Calculated properties

adsorbate-free Si(001)-(2x1), band of the wag of H bonded to two Si (mixed with the rock of SiH2 bonded to Ge and Si; wag of SiH2 bonded to Si; one mode per cell) at the reacting site after the step Si2H6(g) → Si2H5* + H* (at the two atoms of one dimer (bare Si and bare Ge)), 2.4 nm² cell
functional: rev-vdW-DF2
remark: the product may have lower forms
vibrational frequency in the harmonic approximation: 462 cm^-1